* Tl2NiBr5 in I4mm: r²SCAN+U+rVV10 Ni magnetic moment 1.29 Bohr magnetons
* NaCuMnTe3 in P2_1/m: r²SCAN+rVV10 Cu magnetic moment -0.04 Bohr magnetons, Mn magnetic moment 3.83 Bohr magnetons